{"formula": "Fm-3m GeTe(100) on top of Fm-3m CaSe(100), lattice match 2", "xc": "r2SCAN+rVV10", "work per unit area to separate the interface into two free surfaces [J/m²]": 0.401, "d_min (film–substrate) [angstrom]": 2.77, "interface dipole potential step ΔV [eV]": 0.564}